Computed values

tetragonal Ta2Cr (space group I4/mmm, no. 139); MACE-MPA-0 (machine-learned potential); atomic volume 16.0 Å³/atom